Simulation summary

* TlYTe2 (R-3m): HSE06 theoretical bandgap 1.03 eV
* Hf4GaPb2N2 (P6_3/mmc): r²SCAN E_form -0.96 eV atom⁻¹
* t-BaSnF4: r²SCAN ρ_calc 5.29 g cm⁻³, ΔE vs. competing phases -26 meV per atom, cohesion energy 4.81 eV atom⁻¹ [experimental value: density = 5.15 g/cm³ (tetragonal, X-ray density)]
* Sc2Hf3CO2 (P63/mmc): r²SCAN ρ_calc 9.57 g cm⁻³, cohesion energy 6.79 eV atom⁻¹, DOS at E_F 0.344 per eV per atom
* Sc6Sn2B (Fm-3m): r²SCAN total magnetic moment per atom 0.25 μB/atom
* BaPbS4 (C2): r²SCAN ΔE vs. competing phases 68 meV per atom
* MgGa3SnP5 (P1): an optimally tuned hybrid with spin-orbit coupling theoretical bandgap 2.35 eV
* As2O5 (Pnma): r2SCAN+rVV10 ρ_calc 4.81 g cm⁻³, ΔE vs. competing phases 57 meV per atom, cohesion energy 4.12 eV atom⁻¹ [experimental value: As2O5 (P212121): cohesive energy = 4.0329 eV per atom (0 K); As2O5 (phase not stated): density = 4.32 g/cm³ (amorphous powder)]
* Cu6GeMoS8 (F-43m): r²SCAN cell volume per atom 18.1 A^3/atom
* Cs3Mo2O8 (C2/m): r2SCAN+U shear elastic modulus 11 GPa, elastic modulus (E) 28 GPa
* Li16Ca8Si7O28(O2)2 (I-42m), (101)-oriented surface: r²SCAN surface energy σ 0.86 J m⁻²
* RbLiO (Pnma): r²SCAN bulk elastic modulus 34 GPa
* Re23OsAl24Si24 (Amm2): r²SCAN ρ_calc 9.91 g cm⁻³, ΔE vs. competing phases 10 meV per atom, cohesion energy 5.79 eV atom⁻¹, DOS at E_F 0.13 per eV per atom
* Na2ZrO3 (Fddd): r²SCAN E_ST (electron) 0.65 eV, energy of the self-trapped electron level below the conduction band edge 1.89 eV, Zr-site electron polaron level below the conduction band edge 1.89 eV
* Tl8Ge5O14 (R-3c), N(O): the study of a defect (r2SCAN, against HSE06's band edges, with one trapped carrier's self-interaction removed) defect formation energy at mid-gap under the most favorable growth conditions 2.05 eV
* RaBa23Bi15O60(NO4) (R3m): r²SCAN cell volume per atom 18.3 A^3/atom
* Rh8CdZn7Sb8 (Fm-3m): r2SCAN+rVV10 bulk elastic modulus 107 GPa
* Ba2Sc2O5 (P4/mmm), (102) surface: PBEsol ionisation energy 4.54 eV
* PbBe4HfO7 (P63mc): r²SCAN theoretical bandgap 4.44 eV
* Co7Ni3 (Amm2): r²SCAN total magnetic moment per atom 1.51 μB/atom
* PbNd3Sb4Se4S8 (P1): r2SCAN+rVV10 cell volume per atom 25.0 A^3/atom
* Ag2MgSiSe3S (Cm): r2SCAN+rVV10 ρ_calc 4.67 g cm⁻³, ΔE vs. competing phases 68 meV per atom, cohesion energy 3.63 eV atom⁻¹
* LiNi7Mo8O32 (C2): r²SCAN (remark: the magnetic order is undecided) total magnetic moment per atom 0.02 μB/atom
* Zr4InC2 (P6_3/mmc), V(C)^0: r²SCAN total magnetic moment difference (cell with one vacancy minus perfect cell) 0.57 Bohr magnetons